Computed values

RuH2(PF3)4/HCHO thermal ALD process for Ru on Ru(0001), doses: 10 Pa for 2 s then 100 Pa for 10 s, with 5 s purges | a mean-field microkinetic model on r2SCAN+rVV10//rev-vdW-DF2 (worse than guessing on published processes) (remark: this model missed its lab check; no growth of Ru, with solid C favoured; that may be false, as this functional puts deposition too far uphill; not yet steady; a gap in growth may be false, as a full layer can jam in the model) | net per-cycle Ru growth at 200 °C: 0.00 atoms/nm²